{"formula": "Hg3Zn5S6Te2", "sg": "P3m1", "xc": "Stillinger-Weber (force field)", "shear modulus (Hill average) [GPa]": 30.87, "Young's modulus (Hill average) [GPa]": 83.03, "elastic constant C11 [GPa]": 148.7, "elastic constant C12 [GPa]": 76.76, "elastic constant C13 [GPa]": 59.88, "elastic constant C33 [GPa]": 121.2}
{"formula": "NbMnFe", "sg": "Imma", "xc": "PET-OMat-S (machine-learned potential)", "shear modulus (Hill average) [GPa]": 64.93, "Young's modulus (Hill average) [GPa]": 172.7, "Poisson's ratio (Hill average)": 0.330, "longitudinal speed of sound in a polycrystal [km/s]": 5.453, "transverse speed of sound in a polycrystal [km/s]": 2.745, "elastic Debye temperature [K]": 388.9}